First-principles data

4H-silicon carbide, carbon–phosphorus complex (CSi–PSi), 4H polytype, charge 0, spin 1/2, on the quasi-cubic site of Si and the quasi-cubic site of Si, about C1 symmetry, nucleus: Si with 4 C at 1.88 to 1.93 Å, 3.03 Å from the atom with the most spin | r²SCAN on HSE06 geometries (remark: this charge is never the stable one) | Voronoi spin population of the atom 0.016 electrons
β-ZrF4(100), ligand transfer F* + SiCl4 → Cl* + SiFCl3, which hands Cl to a top Zr atom (originally bonded to 6 F; already with 2 Cl in place of as many F), 1.54 nm² cell | HSE06-D3(BJ)//r²SCAN+rVV10 (remark: not checked against measurements; other bonds change too) | reaction energy ΔE = E(separated products) − E(separated reactants) -0.31 eV
TaC (Fm-3m), Y migration by the vacancy mechanism, on Ta's site, paired with a vacancy of Ta | optB86b-vdW on r²SCAN geometries (remark: the same calculation in r2SCAN missed its lab check) | extrinsic diffusion activation energy (fixed vacancy concentration) 5.50 eV
gas-phase ligand-exchange reaction SiHCl3 + SiF4 → SiHCl2F + SiClF3 | r²SCAN-D4//ωB97X-D3(BJ) (remark: not checked against measurements) | enthalpy of activation at 298 K (singlet pathway, from separated reactants) 155.0 kJ/mol
hexagonal tantalum nitride (No. 189), migration of the ruthenium interstitial | r2SCAN (remark: not checked against measurements) | activation energy for migration in the [001] direction 2.49 eV | migration energy for three-dimensional diffusion 2.92 eV
Si2H6* dissociation to SiH3SiH2* + H* on the (112) face of Si-terminated tetragonal WSi2 carrying 4.0 N(CH3)2 per nm², 1.24 nm² surface supercell | rev-vdW-DF2 (remark: not checked against measurements) | ΔE_rxn (species adsorbed separately) -0.69 eV
gaseous IrCl(NH2), name: amidochloroiridium | binary-encounter-Bethe (BEB) theory on G0W0 levels//ωB97X-D3(BJ) (remark: not checked against measurements; a ground state's spin is unsure) | Maxwell-averaged electron ionisation rate coefficient ⟨σv⟩ at Te = 2 eV 6e-16 m³/s | Maxwell-averaged electron ionisation rate coefficient ⟨σv⟩ at Te = 3 eV 4.2e-15 m³/s | Maxwell-averaged electron ionisation rate coefficient ⟨σv⟩ at Te = 5 eV 2.4e-14 m³/s | Maxwell-averaged electron ionisation rate coefficient ⟨σv⟩ at Te = 10 eV 1.1e-13 m³/s
c-boron nitride, antimony interstitial (Sb_{i}), lowest-energy structure on the migration pathway | PBEsol (remark: a rival form or path lies close; not checked against measurements) | algebraically smallest eigenvalue of Pij, the elastic dipole tensor, in the -1 charge state with EF at the valence-band edge (positive if the crystal expands) 46.8 eV | intermediate principal value of the elastic dipole tensor (positive = expansive) for charge state -1, Fermi level at the VBM 65.6 eV | elastic dipole tensor, max. principal value (q = -1, EF at VBM, > 0 for expansion) 96.5 eV